Task: estimate the r2SCAN result for KNaH4N2 (Pm).
Answer: computed band-gap energy 2.6 eV

Q: What does PET-OMat-S (machine-learned potential) give for W4Pt3 (#107)?
A: The lowest Γ-point phonon frequency excluding acoustic modes (imaginary reported as negative) is 34.64 cm⁻¹.

Q: What does rev-vdW-DF2 give for Ba2SeS (#123) (biaxially strained by +3.6% in the (001) plane)?
A: The lowest Γ-point phonon frequency excluding acoustic modes (imaginary reported as negative) is 53.40 cm⁻¹.

Task: estimate the WC result for ZrSiC2 (#156) (remark: doubtful).
Answer: electron effective mass m* 0.71 m_0

Q: What does PBE+D3(BJ) give for Sr3Fe2O5Br2 (I4/mmm) (+0.75% uniaxial strain along [001])?
A: The magnetization M is 0.6 μB/atom.

Q: What does PBE give for wurtzite indium monoarsenide?
A: The lowest Γ-point phonon frequency excluding acoustic modes (imaginary reported as negative) is 38.29 cm⁻¹.

Q: What does rVV10 give for PbSi3C2Ge2 (P3m1)?
A: The volume per atom is 17 Å3/atom.

Q: What does PBE give for Zn7S4Se3 (R3m) (R3m order with 14% unlike pairs)?
A: The E_f is -0.8 eV atom⁻¹.

Task: estimate the WC result for Sr2ZrSnO6 (#123).
Answer: volume per atom 14 Å3/atom

Q: What does rev-vdW-DF2 give for Pb2OS (#115)?
A: The E_f is -0.6 eV atom⁻¹.

Task: estimate the PBEsol result for Cu3In2AlO6 (#164) (biaxially strained by +1% in the (10-10) plane).
Answer: volume per atom 13 Å3/atom

Q: What does HSE06 give for a 2D form of aurous iodide (AuI)?
A: The computed direct gap E_g,dir is 3.322 eV.

Task: estimate the LDA result for anatase titanium(IV) oxide.
Answer: unit-cell parameter a 3.745 Å, unit-cell edge length c 9.453 Å, density 4.000 g/cm^3 and average nearest-neighbor distance ⟨d_NN⟩ 1.914 Å
Experiment gives it a = 3.79, c = 9.51 Å (anatase) and a density of 3.893 g/cm³ (anatase, 298 K, X-ray diffraction).

Q: What does SevenNet-0 (machine-learned potential) give for ZrCoNiSi2 (#119)?
A: The G_Hill is 48.74 GPa, the Hill-averaged Young's modulus is 133.5 GPa, the elastic stiffness constant C11 is 214.2 GPa, the elastic stiffness constant C12 is 131.9 GPa, the elastic stiffness constant C13 is 149.2 GPa and the elastic stiffness constant C33 is 261.6 GPa.

Q: What does LDA give for GeSc2SeTe3 (#44)?
A: The unit-cell parameter a is 5.647 Å, the b is 5.735 Å, the unit-cell edge length c is 11.10 Å, the density is 5.766 g/cm^3, the average nearest-neighbor distance ⟨d_NN⟩ is 2.728 Å and the minimum first-shell distance around Ge is 2.568 Å.

Task: estimate the PBE+D3(BJ) result for KYInTaO6 (#99) (with the lattice vectors of KYBiTaO6).
Answer: average nearest-neighbor distance ⟨d_NN⟩ 2.151 Å and ⟨d⟩ from the In site to its 5 NNs 2.178 Å

Q: What does TPSS give for InScZnO4 (#160) (remark: doubtful)?
A: The hole eff. mass (directional harmonic avg.) is 1.857 m_0.

Q: What does PBE+D3(BJ) give for CdZn2S3 (#119) (biaxially strained by +2% in the (001) plane)?
A: The computed band-gap energy is 1.6 eV.

Q: What does PBE give for hafnium(III) nitride (HfN) (#194) (under 15 GPa) (remark: doubtful)?
A: The mean Fermi velocity ⟨v_F⟩ is 5.218 10⁵ m/s.

Task: estimate the PET-MAD-S 1.6 (machine-learned potential) result for Li2MgSnGe2 (#160) (biaxially strained by -0.8% in the (0001) plane).
Answer: volume per atom 21 Å3/atom

Q: What does PBEsol give for TiSi2C3 (#156)?
A: The volume per atom is 11 Å3/atom.

Q: What does vdW-DF2 give for MgTiCo6C2 (#123) (uniaxial [100] strain of -1%)?
A: The computed band-gap energy is 0.0 eV.

Task: estimate the r2SCAN result for Mg2STe (#123) (under 2 GPa) (remark: doubtful).
Answer: hole eff. mass (directional harmonic avg.) 0.394 m_0

Q: What does WC give for MoWN2 (#187) (P-6m2 ordering, 25% unlike pairs) (remark: doubtful: it includes the strain energy of another functional's geometry)?
A: The relative energy vs. the P-6m2 ordering with 8% heteroatomic pairs is -11.94 meV atom⁻¹.

Q: What does PBEsol give for AlBiFe2O6 (#146) (uniaxial [0001] strain of +3%)?
A: The volume per atom is 11 Å3/atom.

Task: estimate the PET-OMAD-S (machine-learned potential) result for hafnium zirconate (HfZrO4) (#115) (biaxially strained by -0.8% in the (110) plane).
Answer: volume per atom 11 Å3/atom

Q: What does HSE06@PBE give for TaSbO5 (#6) (+1.6% equibiaxial strain in (100), other strain components zero)?
A: The computed band-gap energy is 2.8 eV.

Task: estimate the GLLB-SC result for NaPF6 (Fm-3m).
Answer: computed band-gap energy 13.1 eV

Task: estimate the PBE result for PdNi3Si4 (#146).
Answer: volume per atom 12 Å3/atom

Task: estimate the PBE result for K4ZnSbAs (#160) (remark: doubtful).
Answer: hole eff. mass (directional harmonic avg.) 1.768 m_0

Task: estimate the PBE+U result for Sr2VGe2O8 (#100).
Answer: unit-cell parameter a 8.676 Å and unit-cell edge length c 5.304 Å

Task: estimate the LAK result for YAlN2 (P-6m2) (remark: doubtful).
Answer: hole eff. mass (directional harmonic avg.) 0.305 m_0